Calculated properties

Within optB88-vdW//rev-vdW-DF2, the reaction CH3OH* → CH3* + OH* on Ru(0001) precovered with 5.9 CO per nm² (1.02 nm² cell) (remark: the same calculation in rev-vdW-DF2 missed its lab check on clean surfaces' barriers) is found to have an activation energy (Ea) relative to the adsorbed reactant state of 1.81 eV, a transition-state energy relative to the separately adsorbed products of 2.42 eV, a transition-state level on the energy profile, with the gas-phase reactant as zero of 0.74 eV and a transition-state energy relative to that on the clean surface, both referenced to the gas phase of -0.14 eV.
Within G0W0@ωB97X-D3(BJ)//ωB97X-D3(BJ), gaseous Ni(MeCp)(allyl) (name: (allyl)(methylcyclopentadienyl)nickel) (remark: not checked against measurements) is found to have an electron binding energy of occupied level 19, numbered downward from the highest with degenerate levels taken together of 17.8 eV, an electron binding energy of occupied level 20, numbered downward from the highest with degenerate levels taken together of 18.5 eV, an electron binding energy of occupied level 21, numbered downward from the highest with degenerate levels taken together of 21.3 eV, an electron binding energy of occupied level 22, numbered downward from the highest with degenerate levels taken together of 22.3 eV, an electron binding energy of occupied level 23, numbered downward from the highest with degenerate levels taken together of 23.7 eV and an electron binding energy of occupied level 24, numbered downward from the highest with degenerate levels taken together of 25.2 eV.
the third transition state in the aqueous cleavage of the Si-O bond of SiF-O at a corner of the prism Si6O9, on the edge between its two triangles, whose other corners bear H (a cluster model of SiO2) by HF2⁻ (3 further explicit waters, etchant at 1 mol/L, associative path; at this point: H transfer) was studied in B3LYP-D4/C-PCM, where its distance between the central Si and the leaving O equals 1.910 angstrom and its imaginary frequency magnitude equals 550 cm⁻¹.
Within HSE06, a vacant O site paired with Y substituting for Ge (Va_O–Y_Ge) in quartz-type GeO₂ (charge 0, spin 1/2, about C1 symmetry, nucleus: O with 2 Ge at 1.79 to 1.82 Å and 1 Y at 2.62 Å, part of the defect, 1.82 Å from the atom with the most spin) (remark: this charge is never the stable one) is found to have an integrated p spin density inside the atomic PAW sphere of 0.101 electrons.